DFT results

| formula | theory | density of states within about 0.4 eV of the Fermi energy [states/eV per atom] |
|---|---|---|
| ikunolite (Bi4S3) | r²SCAN+D3(BJ) | 0.172 |